Compound & Case & Method & Remark & d_Sn-O (new bond, product state) [Å] \\
\hline
methylated amorphous SiO2 (a model of SiOCH), with 2.8 Si-CH3 and 1.4 OH per nm² & reaction O-H* + SnCl4 → O-SnCl3* + HCl, 1.45 nm² cell & r2SCAN+rVV10 & one patch of a glass that a learned potential made; the slab may have a lower form & 1.92 \\